Computed values

* InGaSTe2 (Cc), -1.5% biaxial strain in the (001) plane: HSE06 computed min. direct gap 2.094 eV
* SnGe2SiO8 (No. 71): HSE06 computed min. direct gap 4.153 eV, directionally averaged hole effective mass (harmonic mean) 1.329 m_e
* CaBeZn2S4 (No. 156): HSE06 computed min. direct gap 3.416 eV
* half-Heusler ZrPtSn, -1.5% uniaxial strain along [001]: HSE06 computed min. direct gap 2.114 eV, elastic strain energy 2.697 meV/atom, uniaxial stress (tension positive) -2.653 GPa